First-principles data

Compound	Space group	Method	Remark	Alloy formation enthalpy from the Cmcm parent compounds SrZnC2N4 and SrCdC2N4 [meV atom⁻¹]
Sr2ZnCdC4N8	Amm2, no. 38	SevenNet-0 (machine-learned potential)	doubtful: the cell and its end members may not have kept one structure	6.652